First-principles data

a learned potential, Reuss's bound at 300 K, on a structure that the potential relaxed and DFT didn't run on potassium phosphide (K2P3) (Fmmm) finished: Reuss bulk modulus at 300 K by a learned potential = 19.4 GPa